DFT results

Q: What does PBE+U give for Gd3 Ni1 Sn2 in Pnma?
A: The largest spin moment on one atom is 7.010 μB.

Task: estimate the DFT (PBE) result for C2 Ge1 Ta1 in P63mc.
Answer: density of states within about 0.2 eV of the Fermi level 0.296 states/eV per atom, shear modulus (Hill average) 81.47 GPa, Young's modulus (Hill average) 208.4 GPa, elastic constant C11 307.6 GPa, elastic constant C12 89.22 GPa and elastic constant C13 78.38 GPa

Task: estimate the Tersoff (force field) result for GeSi3 in P-6m2 (+0.75% biaxial strain in the (11-20) plane).
Answer: energy relative to the unstrained cell 1.349 meV/atom and mean in-plane stress, positive in tension 1.381 GPa

Q: What does PET-OMAD-S (machine-learned potential) give for As4 Ga1 In4 N1 in I-4m2?
A: The bulk modulus is 66 GPa.